Calculated properties

*C2H5 → *C2H4 + *H on the Al/Sc-terminated Al3Sc(111) facet was studied in rev-vdW-DF2 (remark: this method missed its lab check), where its ETS − EIS, with the adsorbed reactant as initial state equals 0.81 eV.
An ordered monolayer of the alkene C6H12 (Si-H* + R-CH=CH2 → Si-CH2CH2R*, R = butyl) on (100)-oriented silicon (2x1 reconstruction, each dimer atom passivated by one hydrogen atom) (Γ = 3.38 molecules nm⁻², 2/cell) was studied in rev-vdW-DF2 (remark: not checked against measurements), where its grafting energy per molecule from the vapour onto the ungrafted surface (favourable when negative) equals -1.71 eV and its SAM formation energy per area vs the unfunctionalized surface and gas-phase precursor (favorable when negative) equals -5.8 eV/nm².
Within rev-vdW-DF2, atomic H adsorbed on Si/Ti-terminated C54-TiSi2(131) (axes a < b < c) (remark: this method missed its lab check) is found to have an energy of formation from H2(g) of -0.24 eV.
Within r2SCAN+rVV10, the reaction Al(C2H5)* + 2 F* → Al vacancy + AlF2(C2H5)(g) at a top Al atom (originally bonded to 5 F) on amorphous form of AlF3 (1.39 nm^2 surface supercell) (remark: not checked against measurements; one site of one small amorphous model) is found to have an etch product desorption energy of 4.25 eV.
Within PBE0-D3(BJ)//ωB97X-D3(BJ), the reaction of TaI5 with HCl to form TaClI4 and HI in the gas phase (remark: the same calculation in ωB97M-V missed its lab check on transition metals' reaction enthalpies) is found to have an enthalpy of reaction at 298 K of -11.7 kJ/mol.
Within PBE0-D3(BJ)/SMD//B3LYP-D4 with no outer waters, the aqueous conversion of [NbO(C6H5O2)(OH)2(H2O)] (distorted octahedral, singlet, ligand bound by 1 phenolic O and 1 phenolic OH, protonated at coordinated phenolic O) to [Nb(C6H4O2)(OH)3(H2O)] (octahedral, singlet, ligand bound by 2 phenolic O) (balanced by liquid water; ligand, in any protonation state: catecholate) (remark: not checked against measurements) is found to have a standard Gibbs energy change at 25 °C of -11.8 kJ/mol.
Ge/Ir(111) (single adatom) was studied in transition-state theory on PBEsol with r2SCAN+rVV10's prefactor (remark: the same calculation in r2SCAN+rVV10 missed its lab check on barriers), where its surface-diffusion hop rate per path, lowest-barrier direction, 25 °C equals 1.2e+09 s⁻¹, its surface-diffusion hop rate per path, lowest-barrier direction, 100 °C equals 5.5e+09 s⁻¹, its surface-diffusion hop rate per path, lowest-barrier direction, 250 °C equals 3.1e+10 s⁻¹ and its surface-diffusion hop rate per path, lowest-barrier direction, 400 °C equals 8.3e+10 s⁻¹.
Within PBEsol + Boltzmann transport with a constant mean free path, delta-SnAu (r²SCAN geometry) (remark: the same calculation in r2SCAN missed its lab check) is found to have an ordinary RH (B ∥ a, B → 0, 295 K) of -1.30 ×10⁻¹⁰ m³/C, a weak-field ordinary Hall constant at 295 K for a c-axis field (positive if hole-like) of -2.11 ×10⁻¹⁰ m³/C and a directional mean of the ordinary Hall coefficient for ωcτ ≪ 1 at 295 K (RH < 0 for electrons) of -1.57 ×10⁻¹⁰ m³/C.
An O atom (bonded to 4 In; 2.92 Å from the defect) at interstitial H (charge -1; as a hydroxyl; nearest metals In at 2.4 Å, Zn at 2.5 Å, In at 2.5 Å, In at 2.8 Å and In at 2.9 Å) in a-InGaZnO (In:Ga:Zn = 4:1:1) was studied in HSE06 on r2SCAN geometries (remark: such values missed their lab check; a learned potential made the glass; metals trap two of the electrons, and in HSE06 such forms are almost never as stable as charge +1; includes a lasting rearrangement of the glass), where its ¹⁷O C_Q equals -2.51 MHz.
Within transition-state theory on optB88-vdW//r2SCAN+rVV10, tricarbonyl(trimethylenemethane)ruthenium adsorbed on a full inhibitor layer of pyridine (bound by pyridine → C5H4N* + ½ H2; 4.7 per nm²) on pristine W(110) (simulation cell cross-section 1.48 nm²) (remark: not checked against measurements; with estimated vibrations) is found to have a lg(k_des/s⁻¹), molecular desorption, T = 150 °C of 11.8 and a lg(k_des/s⁻¹), molecular desorption, T = 250 °C of 12.9.
Cu substituting for one Rh atom at a depth of 2.3 Å in Al/Rh-terminated RhAl(110) was studied in RPBE on rescaled rev-vdW-DF2 geometries (remark: the same calculation in rev-vdW-DF2 missed its lab check on pure metals), where its energy to replace one rhodium atom with copper using the elemental solids as reservoirs equals 1.58 eV and its energy of the impurity at this site relative to the same kind of site 4.3 Å deep (negative means more stable here) equals -0.38 eV.
wurtzite GaN with Gd on 33.3% of the cation sites ((0001) film at +2% biaxial strain, one quasi-random Ga32Gd16N48 cell) was studied in PBEsol (remark: not checked against measurements), where its a-axis lattice constant equals 3.473 angstrom and its cell parameter c equals 5.235 angstrom.
The etch step HF(g) → F (on 1 Zr) + H (on 1 O) (HF splitting its H-F bond, starting over Zr and O) on fluorinated monoclinic ZrO2(-111), with 18.0 F per nm² (supercell cross-section 1.33 nm²) was studied in r2SCAN+rVV10 (remark: the surface is metastable, as it has a lower form; so low a frequency is only rough), where its lower bound on the magnitude of the TS imaginary frequency equals 60 cm^-1.
The point defect Nb(Ti) in anatase titanium dioxide was studied in HSE06 (remark: a further charge may be stable; this method missed its lab check), where its highest stable charge state equals 1 e and its minimum stable charge q_min equals 0.00 e.
Within LAK on r2SCAN geometries, an O atom (bonded to 1 In and 2 Ga; 3.75 Å from the defect) at an O vacancy holding one H (charge +1; as H on metal; the missing O was bonded to 2 In and 1 Zn; nearest metals In at 1.8 Å, Zn at 1.9 Å, In at 2.1 Å, In at 3.3 Å and Zn at 3.4 Å) in a-InGaZnO (In:Ga:Zn = 3:1:1) (remark: such values missed their lab check; a learned potential made the glass; includes a lasting rearrangement of the glass) is found to have a ¹⁷O C_Q of 2.85 MHz.
Within r2SCAN, In-doped 3C-SiC (F-43m) with 6.25% of the C sites substituted (3.0×10²¹ cm⁻³) (periodic dopants in charge state q = 0, undoped lattice parameters from r2SCAN, w/o SOC) (remark: not checked against measurements; the valence band edge is ill-defined) is found to have a calculated mean energy of the lowest impurity band in the gap (above the valence band edge) of 1.10 eV, a calculated bottom of the lowest impurity band in the gap (above the valence band edge) of 0.89 eV, a calculated top of the lowest impurity band in the gap (above the valence band edge) of 1.59 eV, a filling of the lowest impurity band in the gap of 100 %, a share on In of the lowest impurity band in the gap of 31 % and a share on In's neighbors of the lowest impurity band in the gap of 27 %.
Within harmonic transition-state theory on r2SCAN+rVV10//rev-vdW-DF2, CHCHO* → HCO* + CH* on Rh(211) (remark: the same calculation in rev-vdW-DF2 missed its lab check on barriers; the slab's lower magnetic state isn't used) is found to have a log10(kf/s⁻¹) at 200 °C of 4.8, a log10(kf/s⁻¹) at 300 °C of 6.2, a log10(kf/s⁻¹) at 400 °C of 7.2 and a log10 of the site-normalized backward rate constant in s⁻¹ at unit coverages, 300 °C of -0.8.
the elementary step SiFI3* + * → SiFI2* + I* on tetragonal MoSi2(112) with Si termination was studied in optB88-vdW//rev-vdW-DF2 (remark: the same calculation in rev-vdW-DF2 missed its lab check; an adsorbate has partly split), where its ETS − EIS, with the adsorbed reactant as initial state equals 0.03 eV.
a 5-atom Pt cluster on a free monolayer of MoS2, with one top S in 16 missing (lowest form found, unreacted with the surface) was studied in PBEsol (remark: the same calculation in r2SCAN+rVV10 missed its lab check; each separated part has a vacancy of its own), where its energy per atom to break the cluster up completely into isolated adatoms on the surface equals -1.13 eV, its energy required to detach a single atom from the cluster onto the bare surface as an isolated adatom equals -1.53 eV and its dissociation energy into adsorbed 3-atom and 2-atom clusters equals -0.22 eV.
An O atom (bonded to 3 Ga; 2.62 Å from the defect) at interstitial H (charge -1; as a hydroxyl; nearest metals Ga at 2.3 Å, Zn at 2.8 Å, Ga at 3.0 Å, Ga at 3.1 Å and Ga at 3.1 Å) in gallium zinc oxide (amorphous, 5 Ga per 1 Zn) was studied in r2SCAN (remark: not checked against measurements; a learned potential made the glass; metals trap two of the electrons, and in HSE06 such forms are almost never as stable as charge +1; without the cell's charged background, about 0.2 eV higher per unit of positive charge; with the core hole its sign may differ), where its initial-state O 1s core-level shift (CLS) from the mean O binding energy in the defect-free film equals -0.04 eV and its O 1s BE shift (initial state only, same atom, defective minus pristine) equals -0.08 eV.
The P(Si)-P(Ge) complex in zincblende SiGe [F-43m, #216] (an ordered alloy, charge 0, atom: P with 3 Si at 2.24 to 2.26 Å, part of the defect) was studied in r2SCAN ΔSCF (remark: such values missed their lab check, which had only other elements; one k-point can split like atoms by about 0.3 eV), where its P 2p BE shift referenced to the phosphorus-on-germanium defect with charge +1 equals -1.65 eV, its P 2p initial-state CLS vs. P_Ge (q = +1) equals -1.64 eV and its final-state screening term in ΔEB(P 2p) relative to P_Ge(q = +1) equals -0.01 eV.
The reaction [C6H6N]* + Mo(NtBu)2(NMe2)2 → NMe2* + [C6H6N]Mo(NtBu)2(NMe2) (Mo(NtBu)2(NMe2)2 = bis(tert-butylimido)bis(dimethylamido)molybdenum) at a full inhibitor layer of aniline (bound by aniline + OH* → C6H6N* + H2O; 4.5 per nm²) on amorphous Al2O3 with 7.2 OH/nm² (simulation cell cross-section 1.11 nm²) was studied in optB88-vdW//r2SCAN+rVV10 (remark: not checked against measurements; a higher saddle may lie on the way; a surface atom is drawn up, over an unknown barrier; an inhibitor lifts off the surface, over an unknown barrier; from a constrained structure, not a true saddle; includes a rearrangement of the surface; one patch of a glass that a learned potential made; the slab has a lower form; the top may be a constrained point on the way into the layer), where its apparent activation energy relative to the separated reactants equals 2.04 eV.
An O atom (bonded to 1 In, 1 Ga and 1 Zn; 2.67 Å from the defect) at an O vacancy holding two H (charge 0; as two H on metals; the missing O was bonded to 3 In and 1 Ga; nearest metals Ga at 1.7 Å, In at 2.1 Å, In at 2.3 Å, In at 2.6 Å and Zn at 3.4 Å) in amorphous-phase InGaZnO4 was studied in r2SCAN (remark: not checked against measurements; a learned potential made the glass; with the core hole its sign may differ), where its initial-state O 1s core-level shift (CLS) from the mean O binding energy in the defect-free film equals -0.12 eV and its O 1s BE shift (initial state only, same atom, defective minus pristine) equals -0.16 eV.
oxygen vacancy in amorphous indium–gallium–zinc oxide (In:Ga:Zn atomic ratio 2:3:1) (EF at CBM, ½O2 as reference state, 174-atom structure no. 6) was studied in HSE06 (remark: a learned potential made the glass; not checked against measurements; a lower path may be missing), where its ΔEf(min) + ΔEm(long-range) for charge state +2 equals 3.89 eV.